Computed values

- Cr₄NiGaC₂ in P6̄m2: MN12-L theoretical band-gap energy 0.00 eV
- La₂PtCuAl₄ in Amm2: LDA density of states N(E) averaged over approximately E_F ± 0.2 eV 0.394 states/eV per atom
- Ba₂SrCaS₄ in P1̄: HSE06 cell volume per atom 29.2 Å^3/atom
- Mn₄Ga in I4/m: r2SCAN density of states N(E) averaged over approximately E_F ± 0.2 eV 1.258 states/eV per atom
- MgAl₂SiO₆ in R3̄: MN12-SX theoretical band-gap energy 8.07 eV
- Ni₃Sb₂ in Ibam, -1% biaxial strain in the (001) plane: r2SCAN unit-cell parameter a 6.065 Å, unit-cell edge length b 10.29 Å, c 4.977 Å, crystal density 8.968 g/cm3, ⟨d_NN⟩ 2.496 Å, shortest center-to-vertex distance in the Ni coordination polyhedron 2.489 Å
- LiNbRhTl in F4̄3m: HSE06 crystal density 10.68 g/cm3, ⟨d_NN⟩ 2.739 Å, unit-cell parameter a 6.326 Å, mean bond length between the Tl site and its 8 nearest neighbours 2.739 Å
- Ba3La6Fe2Co in P-31m: MACE-MPA-0 (machine-learned potential) formation energy from the elements 0.07 eV/atom
- Ca₂VO₄ in Pbam, spins alternating (010) planes: sX-LDA theoretical band-gap energy 3.80 eV
- Mg₂SnSiAs₄ in I4̄, -1% biaxial strain in the (100) plane: LDA theoretical minimum direct band gap 1.124 eV
- FeS in P6̄m2: r2SCAN (remark: not the ground state) net magnetic moment μ 1.93 μB per atom
- Ta₂Cr₃Ni in R3̄m: LDA density of states N(E) averaged over approximately E_F ± 0.2 eV 1.344 states/eV per atom
- La2AgAuO4 in P-1, +1% uniaxial strain along [010]: PBEsol strain energy 0.435 meV/atom, axial stress under uniaxial loading (tensile positive) 0.835 GPa
- Li2HgSiSe3Te in P1, P1 order with 50% unlike pairs: HSE06 theoretical band-gap energy 1.73 eV
- NaMnSi₂O₆ pyroxene, spins ferromagnetic: r2SCAN formation energy from the elements -2.71 eV/atom
- Sc₃Pd₂Hg in P4/mmm: PBEsol+DMFT largest long-lived d-shell local moment in the paramagnetic state 0.000 μB, maximum short-time (τ = 0) d-shell moment 0.742 μB, mass enhancement m*/m 1.005
- HfPt3Zn2 in P4/mmm: r2SCAN-L (remark: doubtful: it relaxed to a cell whose proportions differ from the given one's by over 8%) density of states N(E) averaged over approximately E_F ± 0.2 eV 0.494 states/eV per atom
- Ga₄NPAs₂ in P3m1: sX-LDA theoretical band-gap energy 0.00 eV
- CdSnAsP in C2, C2 order with 67% unlike pairs: r2SCAN cell volume per atom 26.9 Å^3/atom
- ZrGaAl₂ in P4/mmm: HSE06 Debye temperature from elastic wave velocities 429.8 K
- Sc4Ag2HgAl in R-3m: PET-OMat-S (machine-learned potential) compression modulus 78 GPa
- LiTiIrSi in F4̄3m: LDA cell volume per atom 12.7 Å^3/atom
- Cs3NbO4 in I-42m: SevenNet-l3i5 (machine-learned potential) compression modulus 29 GPa
- CH3N3O2S in P-1: HISS theoretical band-gap energy 6.42 eV